Calculated properties

Ca2GaO6Ta (space group C2/m, #12) by r²SCAN -> minimum gallium–oxygen bond distance d_min 1.97 angstrom, minimum tantalum–oxygen bond distance d_min 1.98 angstrom, minimum calcium–oxygen bond distance d_min 2.32 angstrom
CuLa3Ni3 (space group Cmcm, #63) by r²SCAN -> minimum nickel–copper bond distance d_min 2.51 angstrom, minimum Ni–Ni interatomic distance 2.54 angstrom, minimum lanthanum–nickel bond distance d_min 2.83 angstrom
Mg3NbPt12 (space group P4/mmm) by r²SCAN -> minimum magnesium–platinum bond distance d_min 2.75 angstrom, minimum niobium–platinum bond distance d_min 2.77 angstrom, minimum Pt–Pt interatomic distance 2.77 angstrom
CsH2NO3S (space group Pnma, #62) by r²SCAN -> minimum nitrogen–hydrogen bond distance d_min 1.02 angstrom, minimum sulfur–oxygen bond distance d_min 1.46 angstrom, minimum cesium–oxygen bond distance d_min 3.06 angstrom
As4GaLa2Pd3 (space group P-4m2, #115) by r²SCAN -> minimum palladium–arsenic bond distance d_min 2.48 angstrom, minimum gallium–arsenic bond distance d_min 2.61 angstrom, minimum lanthanum–arsenic bond distance d_min 3.28 angstrom
AgBa5Sr2 (space group Pbam, #55) by r²SCAN -> minimum barium–silver bond distance d_min 3.53 angstrom, minimum strontium–silver bond distance d_min 3.53 angstrom, minimum Ba–Ba interatomic distance 4.28 angstrom
V8Ru (space group I4/mmm) by r²SCAN -> minimum V–V interatomic distance 2.56 angstrom, minimum vanadium–ruthenium bond distance d_min 2.58 angstrom
Rb3Na2Cl3F2 (space group I4/mmm) by r²SCAN+rVV10 -> minimum sodium–fluorine bond distance d_min 2.29 angstrom, minimum sodium–chlorine bond distance d_min 2.68 angstrom, minimum rubidium–chlorine bond distance d_min 3.18 angstrom
Ba2CaIn3Pt4 (space group P-4m2, #115) by r²SCAN -> minimum platinum–indium bond distance d_min 2.70 angstrom, minimum calcium–platinum bond distance d_min 2.86 angstrom, minimum barium–platinum bond distance d_min 3.50 angstrom
Ga2In5Sn (space group P-1, #2) by r²SCAN -> minimum Ga–Ga interatomic distance 2.75 angstrom, minimum indium–gallium bond distance d_min 2.82 angstrom, minimum indium–tin bond distance d_min 3.01 angstrom, minimum In–In interatomic distance 3.15 angstrom
CuGa2LaZn (space group I-4m2, #119) by r²SCAN -> minimum copper–gallium bond distance d_min 2.51 angstrom, minimum zinc–gallium bond distance d_min 2.51 angstrom, minimum lanthanum–gallium bond distance d_min 3.29 angstrom
PtSe3Y4 (space group Cmmm, #65) by r²SCAN -> minimum yttrium–platinum bond distance d_min 2.78 angstrom, minimum yttrium–selenium bond distance d_min 2.89 angstrom
Au2YZn5 (space group Immm, #71) by r²SCAN -> minimum gold–zinc bond distance d_min 2.57 angstrom, minimum yttrium–gold bond distance d_min 3.06 angstrom
AgCaSi2 (space group Pnma, #62) by r²SCAN -> minimum Si–Si interatomic distance 2.33 angstrom, minimum silver–silicon bond distance d_min 2.57 angstrom, minimum calcium–silicon bond distance d_min 3.08 angstrom
Pd4SnTi (space group C2/m, #12) by r²SCAN -> minimum titanium–palladium bond distance d_min 2.72 angstrom, minimum palladium–tin bond distance d_min 2.78 angstrom
GeNi2Zn3 (space group Fd-3m, #227) by r²SCAN -> minimum nickel–germanium bond distance d_min 2.36 angstrom, minimum nickel–zinc bond distance d_min 2.47 angstrom
AsCaMgSbSr (space group Cmc21, #36) by r²SCAN+rVV10 -> minimum magnesium–arsenic bond distance d_min 2.75 angstrom, minimum magnesium–antimony bond distance d_min 2.78 angstrom, minimum calcium–antimony bond distance d_min 3.17 angstrom, minimum strontium–arsenic bond distance d_min 3.18 angstrom
HfNNb (space group P3m1, #156) by r²SCAN -> minimum hafnium–nitrogen bond distance d_min 2.22 angstrom, minimum niobium–nitrogen bond distance d_min 2.22 angstrom
AuSc3N2 (space group P63/mmc) by r²SCAN -> minimum scandium–nitrogen bond distance d_min 2.20 angstrom, minimum gold–scandium bond distance d_min 2.93 angstrom
Ta3Ru5 (space group Pbam) by r²SCAN -> minimum tantalum–ruthenium bond distance d_min 2.57 angstrom
IrPtRh (space group P4/nmm, #129) by r²SCAN -> minimum rhodium–iridium bond distance d_min 2.69 angstrom, minimum Pt–Pt interatomic distance 2.72 angstrom
CaYZn2 (space group P4/mmm, #123) by r²SCAN -> minimum calcium–zinc bond distance d_min 3.11 angstrom, minimum yttrium–zinc bond distance d_min 3.11 angstrom
Au2Gd (space group I4/mmm, #139) by r²SCAN -> minimum Au–Au interatomic distance 3.01 angstrom, minimum gadolinium–gold bond distance d_min 3.03 angstrom
Pd12SbY3 (space group P4/mmm, #123) by r²SCAN -> minimum Pd–Pd interatomic distance 2.80 angstrom, minimum palladium–antimony bond distance d_min 2.80 angstrom, minimum yttrium–palladium bond distance d_min 2.86 angstrom